According to r2SCAN, the (111) surface plane of LuHfPt2Sn2 (I-42d, No. 122) has a surface energy of 1.63 J/m2.